First-principles data

Q: What does r2SCAN+rVV10 give for ordered ScI0.5Br1.5 (#12)?
A: The Sc spin moment magnitude (with SOC) is 0.58 μ_B.

Task: estimate the r2SCAN+rVV10 result for Rb4YNp3S8 (#166).
Answer: Np spin moment magnitude (with SOC) 3.52 μ_B and net spin magnetic moment including spin–orbit interaction 11.63 μB per formula unit

Task: estimate the r2SCAN+rVV10 result for KUTiTe5 (#51).
Answer: U spin moment magnitude (with SOC) 2.04 μ_B and Ti spin moment magnitude (with SOC) 0.31 μ_B

Task: estimate the r²SCAN result for CrRh4AuGa2 (#123).
Answer: Cr spin moment magnitude (with SOC) 2.46 μ_B

Q: What does r2SCAN+rVV10 give for K2Ce2US6 (#12)?
A: The Ce spin moment magnitude (with SOC) is 0.97 μ_B and the U spin moment magnitude (with SOC) is 1.78 μ_B.

Q: What does r²SCAN give for RbTl2PuF6 (#14)?
A: The Pu spin moment magnitude (with SOC) is 4.22 μ_B and the net spin magnetic moment including spin–orbit interaction is 4.86 μB per formula unit.

Task: estimate the r²SCAN result for UPH (#187).
Answer: U spin moment magnitude (with SOC) 1.48 μ_B and net spin magnetic moment including spin–orbit interaction 1.87 μB per formula unit

Task: estimate the r²SCAN result for MgCoIrAl (#216).
Answer: Co spin moment magnitude (with SOC) 1.26 μ_B